First-principles data

- amorphous InGaZnO4, O atom (bonded to 2 In, 1 Ga and 1 Zn; 3.55 Å from the defect) at interstitial H (charge -1; as H on metal; nearest metals Ga at 1.6 Å, Zn at 1.8 Å, Ga at 2.9 Å, In at 3.0 Å and Ga at 3.2 Å): r2SCAN (remark: not checked against measurements; a learned potential made the glass; usually not the lowest form at this charge; without the cell's charged background, about 0.2 eV higher per unit of positive charge; with the core hole its sign may differ) O 1s BE shift (initial state only) vs. mean O BE of the defect-free film -0.12 eV, initial-state O 1s core-level shift (CLS) from the same atom's binding energy in the pristine structure -0.27 eV